DFT (r2SCAN) run on Cr₄NbZr (F4̄3m, No. 216) finished: average QTAIM charge of Zr = 1.38 e, average QTAIM charge of Nb = 0.64 e, average QTAIM charge of Cr = -0.50 e
DFT (r2SCAN) run on Co₃Cr₄Y₂C₃ (C2/c, No. 15) finished: average QTAIM charge of Y = 1.68 e, average QTAIM charge of Cr = 0.89 e, average QTAIM charge of Co = -0.72 e, average QTAIM charge of C = -1.59 e
DFT (r2SCAN) run on Bi₃LiO₄Cl₂ (Amm2, No. 38) finished: average QTAIM charge of Li = 0.91 e, average QTAIM charge of Bi = 1.90 e, average QTAIM charge of O = -1.27 e, average QTAIM charge of Cl = -0.77 e
DFT (r2SCAN) run on Al₂Ga₂Mg (C2/c, No. 15) finished: average QTAIM charge of Mg = 1.54 e, average QTAIM charge of Ga = -0.90 e, average QTAIM charge of Al = 0.13 e
r2SCAN+rVV10 run on C13H9NO2 (P21) finished: average QTAIM charge of C = 0.18 e, average QTAIM charge of H = 0.16 e, average QTAIM charge of O = -1.21 e, average QTAIM charge of N = -1.31 e
DFT (r2SCAN) run on Cu₂Zr₃ (I4/mmm, No. 139) finished: average QTAIM charge of Zr = 0.50 e, average QTAIM charge of Cu = -0.75 e
DFT (r2SCAN) run on Zn₂GeSiN₄ (P2₁, No. 4) finished: average QTAIM charge of Zn = 1.14 e, average QTAIM charge of Ge = 2.11 e, average QTAIM charge of Si = 3.17 e, average QTAIM charge of N = -1.89 e
r2SCAN+rVV10 run on HgTl₂Cl₂ (Cmcm, No. 63) finished: average QTAIM charge of Tl = 0.70 e, average QTAIM charge of Hg = 0.01 e, average QTAIM charge of Cl = -0.70 e
DFT (r2SCAN) run on Zr8Bi2S (C2/m) finished: average QTAIM charge of Zr = 0.60 e, average QTAIM charge of Bi = -1.55 e, average QTAIM charge of S = -1.68 e
DFT (r2SCAN) run on AlNiCu₂ (P4/mmm, No. 123) finished: average QTAIM charge of Cu = -0.48 e, average QTAIM charge of Ni = -0.83 e, average QTAIM charge of Al = 1.78 e
DFT (r2SCAN) run on Sn₃Zn₅Sr₂ (P4mm, No. 99) finished: average QTAIM charge of Sr = 1.39 e, average QTAIM charge of Zn = -0.12 e, average QTAIM charge of Sn = -0.72 e
DFT (r2SCAN) run on NbRhBa₂O₆ (Fm3̄m, No. 225) finished: average QTAIM charge of Ba = 1.59 e, average QTAIM charge of Rh = 1.43 e, average QTAIM charge of Nb = 2.76 e, average QTAIM charge of O = -1.23 e
DFT (r2SCAN) run on Pb₃Sr₉N₂ (P3̄m1, No. 164) finished: average QTAIM charge of Sr = 1.26 e, average QTAIM charge of Pb = -2.31 e, average QTAIM charge of N = -2.01 e
DFT (r2SCAN) run on Al₂Zr₂Sc (P4/mbm, No. 127) finished: average QTAIM charge of Sc = 1.31 e, average QTAIM charge of Zr = 0.75 e, average QTAIM charge of Al = -1.41 e
r2SCAN+rVV10 run on C₁₁H₂₂INO₂ (P2₁, No. 4) finished: average QTAIM charge of C = 0.19 e, average QTAIM charge of H = 0.09 e, average QTAIM charge of O = -1.17 e, average QTAIM charge of N = -1.01 e, average QTAIM charge of I = -0.71 e
DFT (r2SCAN) run on AlFeMoLi (F4̄3m, No. 216) finished: average QTAIM charge of Li = 0.81 e, average QTAIM charge of Mo = -0.09 e, average QTAIM charge of Fe = -2.12 e, average QTAIM charge of Al = 1.40 e
DFT (r2SCAN) run on Cu₄Co₃Hf₂ (Fmmm, No. 69) finished: average QTAIM charge of Hf = 1.62 e, average QTAIM charge of Co = -0.46 e, average QTAIM charge of Cu = -0.47 e
DFT (r2SCAN) run on Li5AlS4 (P21/m) finished: average QTAIM charge of Li = 0.89 e, average QTAIM charge of Al = 2.35 e, average QTAIM charge of S = -1.70 e
DFT (r2SCAN) run on Rh₅ScCa₂Si₂ (P4/mbm, No. 127) finished: average QTAIM charge of Ca = 1.35 e, average QTAIM charge of Sc = 1.58 e, average QTAIM charge of Rh = -1.17 e, average QTAIM charge of Si = 0.79 e
DFT (r2SCAN) run on CuTlPSe₃ (P2₁/c, No. 14) finished: average QTAIM charge of Tl = 0.61 e, average QTAIM charge of Cu = 0.34 e, average QTAIM charge of P = 0.38 e, average QTAIM charge of Se = -0.45 e
DFT (r2SCAN) run on SrPaF6 (Fm-3m) finished: average QTAIM charge of Sr = 1.76 e, average QTAIM charge of Pa = 2.92 e, average QTAIM charge of F = -0.78 e
DFT (r2SCAN) run on AgMgAs (F4̄3m, No. 216) finished: average QTAIM charge of Mg = 1.63 e, average QTAIM charge of Ag = -0.09 e, average QTAIM charge of As = -1.54 e
DFT (r2SCAN) run on Bi₄La₂O₉ (C2, No. 5) finished: average QTAIM charge of La = 2.20 e, average QTAIM charge of Bi = 1.82 e, average QTAIM charge of O = -1.30 e
DFT (r2SCAN) run on ZnNiMn (Imm2, No. 44) finished: average QTAIM charge of Mn = 0.55 e, average QTAIM charge of Ni = -0.49 e, average QTAIM charge of Zn = -0.06 e